* GePb$_{5}$C$_{5}$Sn (Cm): DFT (PBEsol) average distance from the Pb site to the atoms in its nearest-neighbour shell 2.336 Å